We ran DFT-r2SCAN on Sc5MgZn6 in Immm and found that its Sc 3d partial density of states at the Fermi level per eV per Sc atom is 1.02 and its Zn 3d partial density of states at the Fermi level per eV per Zn atom is 0.015.
When Ru4H3BC12O12 in Cm is calculated with r2SCAN+rVV10, the electric field gradient V_zz at B is -0.70 ×10²¹ V/m², the boron electric field gradient (EFG) asymmetry parameter is 0.77, the magnitude of the B quadrupole coupling constant is 0.682 MHz and the B NQR frequency ν_NQR (highest line) is 0.373 MHz.
We ran DFT-r2SCAN on CaGd4O7 in P-1 and found that its ratio of bulk modulus to shear modulus is 2.57, its P-wave velocity V_P is 5.26 km/s, its transverse sound velocity is 2.66 km/s, its average acoustic velocity is 2.98 km/s, its Debye temp. is 360 K and its minimal lattice thermal conductivity (k_min) is 0.97 W/m-K.
We ran DFT-r2SCAN on Mg8Ag6Sn in R-3 and found that its Ag 4d partial density of states at the Fermi level per eV per Ag atom is 0.027, its Sn 5s partial density of states at the Fermi level per eV per Sn atom is 0.049 and its Sn 5p partial density of states at the Fermi level per eV per Sn atom is 0.49.
We ran DFT-r2SCAN on La5Ni6 in Cmmm and found that its σ_abs/V for a small spherical nanoparticle in water at λ = 400–700 nm is 15 μm²/μm³ and its σ_abs/V for a small spherical nanoparticle in water at λ = 700–1350 nm is 4.7 μm²/μm³.
When Fe2CrTi3(PO4)6 in P1 is calculated with r2SCAN+U, the electron band mass is 39.00 m_0.
We ran r2SCAN+rVV10 on NaTl2NpCl6 in C2/m and found that its V/N is 29.4 Å³/atom.
When La5YN5 in C2/m is calculated with DFT-r2SCAN, the unscreened Drude plasma frequency ħω_p is 3.88 eV, the minimum unscreened ħω_p over polarizations is 3.27 eV, the position of the lowest plasmon resonance is 1.72 eV, the optical transparency window width ΔE above the plasmon is 0.00 eV, the solar energy absorption of an opaque layer is 62 % and the luminous transmittance of a 10 nm thick film is 66 %.
We ran DFT-r2SCAN on SrCaAu in I4mm and found that its magnitude of the Ca quadrupole coupling constant is 1.02 MHz and its Ca NQR frequency ν_NQR (highest line) is 0.218 MHz.
When La6Zn2Ga in Fmmm is calculated with DFT-r2SCAN, the electric field gradient V_zz at Zn is -1.86 ×10²¹ V/m², the zinc electric field gradient (EFG) asymmetry parameter is 0.05, the magnitude of the Zn quadrupole coupling constant is 5.49 MHz, the Zn NQR frequency ν_NQR (highest line) is 1.65 MHz, the electric field gradient V_zz at Ga is -0.60 ×10²¹ V/m² and the gallium electric field gradient (EFG) asymmetry parameter is 0.10.
When HgCo(CO3)2 in R-3 is calculated with r2SCAN+U, the hole effective mass in the ab plane is 1.7 m_0 and the hole effective mass along c is 3.7 m_0.
We ran DFT-r2SCAN on ZrCuGa in P63/mmc and found that its NN Zr–Cu separation is 2.58 Å and its NN Ga–Ga separation is 2.82 Å.